{"compound": "ordered W0.5Mo0.5O3", "space_group": "Pmm2", "system": "uniaxial strain ∥ [100]: +3%", "method": "r2SCAN", "computed minimum vertical band gap [eV]": 0.947}
{"compound": "ordered Ba0.5Ca0.5TiO3", "space_group": "I4mm", "system": "with the lattice vectors of BaSrTi2O6", "method": "optB86b-vdW", "computed minimum vertical band gap [eV]": 1.985}
{"compound": "TlSbO3", "space_group": "R-3", "method": "r2SCAN+rVV10", "computed minimum vertical band gap [eV]": 2.895}
{"compound": "Ge5Si7", "space_group": "Cm", "system": "-0.5% biaxial strain in the (001) plane", "method": "PBE", "computed minimum vertical band gap [eV]": 0.764}